First-principles data

bixbyite In<sub>2</sub>O<sub>3</sub> (space group #206), vacancy–fluorine complex (v<sub>In</sub>–F<sub>O</sub>), on the In site with 6 O neighbours at a mean 2.19 Å, net spin 1 μB at charge +1 and 0 μB at charge 0 by DD-r²SCAN + one-dimensional multiphonon theory with HSE06 coupling (remark: one charge is never the lowest (negative U); the host also self-traps holes; from an extrapolated curve; such values missed their lab check badly, and real capture can be far faster) → direct multiphonon capture cross-section at 300 K (hole capture at charge 0) 1.3e-16 cm²
B4 ZnO, substitutional carbon on the oxygen site, net spin 0 μB at charge +6 and 1 μB at charge +5, in a metastable form at charge +6 by r²SCAN + one-dimensional multiphonon theory with HSE06 coupling (remark: one charge is never the lowest (negative U); an unsure charge correction; one vibration describes it poorly; one charge would lose its carrier to a band; from an extrapolated curve; other routes probably dominate; near or past the s-wave limit, so it only shows fast capture; such values missed their lab check badly, and real capture can be far faster) → direct multiphonon capture cross-section at 300 K (electron capture at charge +6) 9.9e-12 cm²
β-Si<sub>3</sub>N<sub>4</sub>, germanium–germanium complex (Ge<sub>Si</sub>–Ge<sub>Si</sub>), net spin 1 μB at charge -1 and 0 μB at charge -2, in a metastable form at charge -1 by HISS + one-dimensional multiphonon theory with HSE06 coupling (remark: it has rearranged away from the named sites; one charge is never the lowest (negative U); such values missed their lab check badly, and real capture can be far faster) → direct multiphonon capture cross-section at 300 K (electron capture at charge -1) 8.6e-20 cm²
α-Al<sub>2</sub>O<sub>3</sub> (space group #167), substitutional mercury on the aluminum site, net spin 2 μB at charge +1 and 1 μB at charge 0 by HSE06 + one-dimensional multiphonon theory (remark: such values missed their lab check badly, and real capture can be far faster) → direct multiphonon capture cross-section at 300 K (hole capture at charge 0) 2.7e-17 cm², direct multiphonon capture cross-section at 150 K (hole capture at charge 0) 2.9e-17 cm², direct multiphonon capture cross-section at 450 K (hole capture at charge 0) 3.1e-17 cm², direct multiphonon capture coefficient at 300 K (hole capture at charge 0) 2.2e-10 cm³/s, activation energy of the capture cross-section near 300 K (hole capture at charge 0) 0.00 eV
4H-SiC, carbon–magnesium complex (C<sub>i</sub>–Mg<sub>Si</sub>), on the quasi-cubic site of Si, net spin 0 μB at charge +2 and 1 μB at charge +1, in a metastable form at charge +1 by HSE06 + one-dimensional multiphonon theory (remark: the same atoms are lower as another defect; such values missed their lab check badly, and real capture can be far faster) → direct multiphonon capture cross-section at 300 K (hole capture at charge +1) 5.9e-19 cm², direct multiphonon capture cross-section at 150 K (hole capture at charge +1) 7.7e-20 cm², direct multiphonon capture cross-section at 450 K (hole capture at charge +1) 1.8e-18 cm², direct multiphonon capture coefficient at 300 K (hole capture at charge +1) 5.3e-12 cm³/s, activation energy of the capture cross-section near 300 K (hole capture at charge +1) 0.07 eV
monoclinic Ga<sub>2</sub>O<sub>3</sub>, hydrogen–zinc complex (H<sub>i</sub>–Zn<sub>Ga</sub>), on the Ga site with 4 O neighbours at a mean 1.84 Å, net spin 1 μB at charge +1 and 0 μB at charge 0 by DD-r²SCAN + one-dimensional multiphonon theory with HSE06 coupling (remark: the host also self-traps holes; from an extrapolated curve; such values missed their lab check badly, and real capture can be far faster) → direct multiphonon capture cross-section at 300 K (hole capture at charge 0) 6.6e-15 cm²
ordered Hf<sub>0.5</sub>Zr<sub>0.5</sub>O<sub>2</sub> (space group #7), vacancy–yttrium complex (v<sub>O</sub>–Y<sub>Zr</sub>), on the O site with 1 Hf + 2 Zr neighbours at a mean 2.11 Å, net spin 1 μB at charge 0 and 0 μB at charge -1, in a metastable form at charge -1 by r²SCAN + one-dimensional multiphonon theory with HSE06 coupling (remark: the pair isn't bound at some charges; such values missed their lab check badly, and real capture can be far faster) → direct multiphonon capture cross-section at 300 K (electron capture at charge 0) 3.2e-15 cm²
anatase TiO<sub>2</sub> (space group #141), substitutional aluminum on the titanium site, net spin 1 μB at charge 0 and 0 μB at charge -1 by r²SCAN + one-dimensional multiphonon theory with HSE06 coupling (remark: the same atoms are lower as another defect; the host also self-traps holes; from an extrapolated curve; such values missed their lab check badly, and real capture can be far faster) → direct multiphonon capture cross-section at 300 K (hole capture at charge -1) 5.4e-16 cm²
periclase (MgO), substitutional gold on the magnesium site, net spin 1 μB at charge 0 and 0 μB at charge -1 by HSE06 + one-dimensional multiphonon theory (remark: depends on where the coupling is taken; such values missed their lab check badly, and real capture can be far faster) → direct multiphonon capture cross-section at 300 K (electron capture at charge 0) 2.9e-20 cm², direct multiphonon capture cross-section at 150 K (electron capture at charge 0) 1.4e-20 cm², direct multiphonon capture cross-section at 450 K (electron capture at charge 0) 9.2e-20 cm², direct multiphonon capture coefficient at 300 K (electron capture at charge 0) 5.7e-13 cm³/s, activation energy of the capture cross-section near 300 K (electron capture at charge 0) 0.06 eV
InGaZnO4 (space group P2/m), Sn on Ga's site next to interstitial F, with its cations ordered, net spin 1 μB at charge +1 and 0 μB at charge 0 by r²SCAN + one-dimensional multiphonon theory with HSE06 coupling (remark: one charge would lose its carrier to a band; other routes probably dominate; such values missed their lab check badly, and real capture can be far faster) → direct multiphonon capture cross-section at 300 K (electron capture at charge +1) 6.8e-16 cm²
wurtzite AlN (space group P63mc), Li on Al's site, net spin 2 μB at charge 0 and 1 μB at charge -1 by DD-r²SCAN + one-dimensional multiphonon theory with HSE06 coupling (remark: from an extrapolated curve; such values missed their lab check badly, and real capture can be far faster) → direct multiphonon capture cross-section at 300 K (hole capture at charge -1) 5.2e-16 cm²
polar orthorhombic HfO<sub>2</sub> (space group #29), substitutional carbon on the oxygen site, on the O site with 4 Hf neighbours at a mean 2.18 Å, net spin 0 μB at charge +2 and 1 μB at charge +1, in a metastable form at charge +2 by HISS + one-dimensional multiphonon theory with HSE06 coupling (remark: such values missed their lab check badly, and real capture can be far faster) → direct multiphonon capture cross-section at 300 K (hole capture at charge +1) 1.5e-23 cm²
alpha-GaN, vacancy–oxygen complex (v<sub>Ga</sub>–O<sub>N</sub>), net spin 1 μB at charge -1 and 0 μB at charge -2 by HISS + one-dimensional multiphonon theory with HSE06 coupling (remark: other routes probably dominate; such values missed their lab check badly, and real capture can be far faster) → direct multiphonon capture cross-section at 300 K (electron capture at charge -1) 5.8e-23 cm²
zinc-blende GaP (space group #216), substitutional osmium on the gallium site, net spin 0 μB at charge +1 and 1 μB at charge 0 by HSE06 + one-dimensional multiphonon theory (remark: other routes probably dominate; such values missed their lab check badly, and real capture can be far faster) → direct multiphonon capture cross-section at 300 K (hole capture at charge 0) 5.9e-24 cm², direct multiphonon capture cross-section at 450 K (hole capture at charge 0) 4.2e-22 cm², direct multiphonon capture coefficient at 300 K (hole capture at charge 0) 8.4e-17 cm³/s, activation energy of the capture cross-section near 300 K (hole capture at charge 0) 0.26 eV
cubic AlAs, aluminum on the arsenic site, net spin 0 μB at charge +4 and 1 μB at charge +3 by HSE06 + one-dimensional multiphonon theory (remark: one charge is never the lowest (negative U); the repulsion is overstated; such values missed their lab check badly, and real capture can be far faster) → direct multiphonon capture cross-section at 300 K (hole capture at charge +3) 4.1e-20 cm², direct multiphonon capture cross-section at 150 K (hole capture at charge +3) 5.2e-22 cm², direct multiphonon capture cross-section at 450 K (hole capture at charge +3) 2.5e-19 cm², direct multiphonon capture coefficient at 300 K (hole capture at charge +3) 5e-13 cm³/s, activation energy of the capture cross-section near 300 K (hole capture at charge +3) 0.13 eV
tetragonal SrTiO<sub>3</sub>, substitutional ruthenium on the titanium site, net spin 3 μB at charge +1 and 2 μB at charge 0 by DD-r²SCAN + one-dimensional multiphonon theory with HSE06 coupling (remark: the carrier changes its orbital on the way; depends on the cell's size; may include a distortion of the host itself; depends on where the coupling is taken; such values missed their lab check badly, and real capture can be far faster) → direct multiphonon capture cross-section at 300 K (hole capture at charge 0) 2.2e-20 cm²